Calculated properties

[GLLB-SC] WSSe (P-6m2), +1% biaxial strain parallel to (0001), zero out-of-plane strain: electron effective mass = 0.41 m_e
[HSE06] InAgTeSe (Pc), ordering with P1 symmetry, 50% of pairs unlike: D_calc = 5.717 g/cm3, mean nearest-neighbor separation = 2.676 Å, a-axis lattice constant = 7.639 Å, cell parameter along the b axis = 8.985 Å, unit-cell parameter c = 7.641 Å, lattice angle β of the conventional cell = 108.0 °
[GGA-PBEsol] Ga2AgCuSe4 (Fmm2): mean atomic volume = 22.9 A^3/atom
[r²SCAN] Co2Ni3Si10 (Immm): mean atomic volume = 12.7 A^3/atom